## Mg4SSe3 [Pm-3m]
PET-OMAD-S (machine-learned potential) results
volume: 19.5 Å³ per atom

## La3CuSiSe7 [P63]
PBEsol results
volume: 24.6 Å³ per atom